DFT results

At the r2SCAN+rVV10 level, the etch step *GeF + HCl(g) → *GeF-Cl + H (on 1 O) (HCl splitting its H-Cl bond) on fluorinated rutile GeO2(110), with 5.6 terminal F and 5.6 bridging F per nm² (1.07 nm² cell) (remark: sensitive to the slab's thickness) shows an energy of the highest occupied state of the initial slab, referenced to vacuum of -9.76 eV and a lowest unoccupied level of the slab relative to the vacuum level before reaction of -7.01 eV. At the optB88-vdW on rev-vdW-DF2 geometries level, an ordered monolayer of the thiol C11H24S (R-SH → RS* + ½ H2, R = undecyl) on Al(111) (clean surface) (remark: this kind of calculation missed its lab check) shows a molecular areal density of lowest energy per molecule (candidates 3.63, 4.15 and 4.84) of 3.63 molecules/nm². At the r2SCAN ΔSCF level, Hf on Zr's site next to interstitial H in monoclinic ZrO2 [P21/c] (charge -1, atom: Hf with 7 O at 2.05 to 2.24 Å, part of the defect) (remark: such values missed their lab check, which had only other elements; the frozen core may make Hf's shifts 10 to 20% too large) shows a Hf 4f binding energy minus that of hafnium substituting for zirconium in charge state 0 of -0.41 eV, an initial-state term of ΔEB(Hf 4f) (reference: Hf on the Zr site, defect charge 0) of -0.40 eV and a final-state contribution to the Hf 4f core-level shift relative to Hf on the Zr site in charge state 0 of -0.01 eV. At the rev-vdW-DF2 level, the reaction HfCp2(NH)Cl2* → Hf(HCl)Cp2NCl* on Hf/N-terminated HfN(100) (remark: this method missed its lab check; the path's real top is probably higher; probably too high; only an estimate, as no saddle converged) shows an activation energy from the adsorbed reactant of 3.19 eV. At the r2SCAN with HSE06 band edges level, Ir on Zn's site in MgZn7Se8 [F-43m] (an ordered alloy, on the 4b site with 4 Se neighbours at a mean 2.47 Å) shows a zero-phonon line (ZPL) for electron capture at q = +1 of 1.66 eV, a lattice relaxation energy for electron capture by the +1 charge state of 0.22 eV, a mean phonon energy of the q → q − 1 electron-capture transition with q = +1 of 24 meV, a HR factor S, lower limit (e⁻ capture, charge state +1) of 9.1, a classical barrier height Eb for radiationless electron capture at defect charge +1 of 2.30 eV and an emission bandwidth at 300 K for electron capture by a center of charge +1 of 0.26 eV. At the r2SCAN+rVV10//rev-vdW-DF2 level, the reaction TaBr5* → TaBr4* + Br* on Al-terminated Al3Ta(110) precovered with 7.2 Br per nm² (1.4 nm² cell) (remark: the same calculation in rev-vdW-DF2 missed its lab check on clean surfaces' barriers; the layer has a lower arrangement that the search missed; the surface itself rearranges; the layer rearranges into a higher form than its reference, and a lower one may exist; may include a further rebuilding of the surface; only an estimate, as no saddle converged; it binds differently on the clean surface) shows a change in apparent activation energy relative to the clean surface, both measured from the gas phase of 2.86 eV. According to r2SCAN+rVV10//rev-vdW-DF2, SiHCl3 adsorbed on Si-terminated TaSi2(10-12) precovered with 6.5 I per nm² (1.53 nm² cell) (remark: the same calculation in rev-vdW-DF2 missed its lab check on clean surfaces; the surface itself rearranges; an adsorbed state may be short-lived; the search may have missed a lower arrangement of the layer) has a surface binding energy of the adsorbate, Eb (negative if bound) of -0.46 eV and an adsorption energy relative to that on the clean surface (positive = destabilized) of -0.05 eV. According to RPBE//r2SCAN+rVV10, the reaction HI(g) → I(surface) + 1/2 H2(g) on I/Ru(0001) with 7.9 I atoms nm⁻² adsorbed on the originally clean surface (0.76 nm² cell) (remark: r2SCAN+rVV10 missed its lab check) has an average reaction energy from zero to this coverage of -0.90 eV. According to rev-vdW-DF2, an ordered monolayer of the thiol C10H5F17S (R-SH → RS* + H*, R = 1H,1H,2H,2H-perfluorodecyl, H* on a surface anion) on bare tetragonal SrTiO3(001), SrO-ended (2.2 molecules per nm², 2 per cell) (remark: this kind of calculation missed its lab check; such changes were mostly too negative) has a ΔWF upon coating (vacuum-level offset, band bending not included) of 1.85 eV. According to PBEsol ΔSCF on r2SCAN+rVV10 geometries, a Si atom (in C4H13N2Si; bonded to H and 2 N, and to O of the surface) of the adsorbed product of the step SiH(NMe2)3 → SiH(NMe2)2* + NMe2* on pristine (10-10)-oriented slab of wurtzite-phase ZnO (coverage 0.75 per nm²) (remark: not checked against measurements; the product may have lower forms) has a Si 2p3/2 CLS vs. Si bonded to H and 3 N in gas-phase SiH(NMe2)3 of 0.96 eV. According to optB88-vdW//rev-vdW-DF2, AlI adsorbed on Al-terminated θ-CuAl2(001) precovered with 15.7 Al per nm² (1.46 nm² cell) (remark: the same calculation in rev-vdW-DF2 missed its lab check on clean surfaces; the surface itself rearranges) has a surface binding energy of the adsorbate, Eb (negative if bound) of -1.97 eV and an adsorption energy relative to that on the clean surface (positive = destabilized) of -0.10 eV. According to ωB97M-V//ωB97X-D3(BJ), the gas-phase dissociation Mn(OH)(hfac)⁻ → Mn(hfac)⁻ + OH (hfac: hexafluoroacetylacetonato) (remark: not checked against measurements; spin-contaminated) has a 0 K dissociation energy of 4.51 eV. At the r2SCAN with HSE06 band edges level, an interstitial Cr atom in wurtzite BeO [P63mc, hexagonal] (remark: a lower state may be missing; an unsure finite-size correction; such peaks were too low in GaN) shows a luminescence peak if a centre of charge +1 captures a hole radiatively of 3.71 eV. At the ωB97M-V//ωB97X-D3(BJ) level, the gas-phase dissociative ionization e⁻ + Zr(NMe2)3(SMe) → Zr(NMe2)3 + SMe⁺ (rearranged) + 2 e⁻ (remark: not checked against measurements) shows a 0 K thermochemical limit for the reaction of 11.71 eV. According to r2SCAN, an O atom (bonded to 2 In and 1 Ga; 3.37 Å from the defect) at an O vacancy with one H 2.6 Å away (charge -1; as H on metal; the missing O was bonded to 2 In and 1 Ga; the metals nearest to the vacant site are In at 1.4 Å, In at 1.9 Å, Ga at 2.2 Å, In at 3.4 Å and In at 3.4 Å) in In-Ga-O in the amorphous phase (In:Ga at. ratio 2:1) (remark: such values missed their lab check; a learned potential made the glass; metals trap two of the electrons, and in HSE06 such forms are almost never as stable as charge +1) has a C_Q (e²qQ/h) of ¹⁷O of 5.64 MHz and an EFG asymmetry parameter η of 0.74. According to r2SCAN+rVV10, the band of the bend of CH bonded to two C (mixed with the bend of CH bonded to two C and Cu; bend of NH bonded to C and two Cu; the 2nd highest in wavenumber of 8 such; one mode per cell) at the reacting site after the step aniline → NHPh* + H* (aniline dissociates at a bond to H) on bare (111)-oriented Cu (0.9 nm² cell) (remark: not checked against measurements; the product may have lower forms) has an infrared intensity per cell for polarization perpendicular to the surface of 1.1 km/mol. According to ωB97M-V/SMD//B3LYP-D4 with 12 explicit outer waters, the [Pd(C3H2O4)2]²⁻ dianion in the aqueous phase (square planar, singlet, ligand bound by 4 carboxyl O; ligand, in any protonation state: malonate) has a total IAO charge of the explicit outer hydration shell of -0.62 e. According to transition-state theory with Eckart tunneling on r2SCAN-D4//ωB97X-D3(BJ), the protonolysis reaction Rh(CH2CHCH2)(CO)2(g) + CH3SH(g) → Rh(CH3S)(CO)2(g) + CH3CHCH2(g) (remark: the same calculation in ωB97M-V missed its lab check on rates) has a log10(k∞/cm³ molecule⁻¹ s⁻¹) at 100 °C of -16.6, a log10(k∞/cm³ molecule⁻¹ s⁻¹) at 200 °C of -16.2, a log10(k∞/cm³ molecule⁻¹ s⁻¹) at 300 °C of -15.9 and a log10(k∞/cm³ molecule⁻¹ s⁻¹) at 400 °C of -15.7. At the r2SCAN level, the H-Si pair (H_i–Si_Ga) in zinc-blende GaP [F-43m, cubic] (charge 0, C3v symmetry, atom: the defect's Si, with 1 H and 4 P as neighbours) shows a highest local vibrational mode (LVM) frequency with only this atom allowed to move of 394 cm^-1, an Einstein wavenumber along the intermediate principal axis (all other atoms fixed) of 394 cm^-1 and an Einstein wavenumber along the softest principal axis (all other atoms fixed) of 366 cm^-1. At the RPBE level, Si diffusion along the coincidence interface of Ir(111) with Si-terminated 3C-SiC(111) (matched at 4:3 surface cells, rotated by 30°, SiC strained by 1.9% and 1.9%) (remark: the same calculation in r2SCAN missed its lab check; an idealized interface) shows a sum of migration energy along [-101] and any defect formation energy of 2.99 eV, a sum of migration energy along [1-21] and any defect formation energy of 2.99 eV, an activation energy difference relative to bulk diffusion, along the easiest direction of 0.00 eV and a Qgb,min − Q_bulk + E_seg of -0.62 eV. According to all-electron r2SCAN ΔSCF on r2SCAN+rVV10 geometries, an N atom (bonded to 2 H and N) of gaseous methylhydrazine (MeNHNH2) (isolated molecule) has a N 1s CLS relative to N coordinated to 3 H in an isolated NH3 molecule of 0.17 eV. According to r2SCAN molecular dynamics, the recoil ejection of Hf(NH3) from the surface of aminated monoclinic HfO2(001), with 3.8 bridging NH2 and 3.8 bridging OH per nm², then modified (added HF: 0.9 per nm²) (kick along the outward normal to the group Hf(NH3) as a whole, which has 5 Hf-O and 1 Hf-F bonds to the surface and whose Hf lies 2.72 Å below the highest atom, 1.06 nm² cell at 0 K) (remark: not checked against measurements; may be off, as the trajectory didn't conserve energy well; it passes close to another atom; the threshold for a recoil of one of its atoms alone could be quite different) has a recoil ejection threshold for Hf leaving as HfFO(OH) of 18.9 eV. According to DD-PBE0 on HSE06 geometries, Mo at the Ga position in wurtzite GaN [P63mc, hexagonal] (charge +1, spin 1, about C3v symmetry, nucleus: Mo with 4 N at 1.97 to 2.02 Å, part of the defect and with the most spin) (remark: not checked against measurements) has a molybdenum-95 NQCC of -0.50 MHz. According to HISS, Ga_i near the a-HfO2/a-In3GaZn2O8 interface (0.1 Å into the amorphous HfO2 from interface 2, bonded to 5 O at charge +3, Fermi level at the VBM of amorphous In3GaZn2O8, against α-Ga) (remark: one site in one model; includes a wider rearrangement of the stack; not converged with the cell's size; a hybrid's energy for a metal is a doubtful reference; not checked against measurements) has an E_f (q = +3) of -10.02 eV.